Calculated properties

crystal	case	theory	remark	average ICOHP of the F-Al bonds for added F coordinated to 2 Al [eV]	mean ICOBI per F–Al bond, added F with 2 Al neighbors
rearranged form of fluorinated α-Al2O3(1-102), with terminal F and bridging F, after adsorbing 3.3 HF per nm²	A = 1.22 nm² per surface cell	r²SCAN+rVV10	a rebuilt layer, which a real surface needn't reach; from a provisional projection	-5.03	0.36